[HSE06 hybrid DFT] α-alumina, complex of Al-site Ge and an Al vacancy (GeAl–VAl), charge 0, spin 1, about C1 symmetry, nucleus: Al with 6 O at 1.84 to 1.99 Å, 1.87 Å from the atom with the most spin, mean of 2 alike (remark: the ground state is unsure; the isotropic part lacks core polarization): aluminum-27 A-tensor principal value closest to zero = -8.49 MHz, intermediate-magnitude principal component of A(²⁷Al) = -10.3 MHz, aluminum-27 A-tensor principal value with the largest magnitude = -10.6 MHz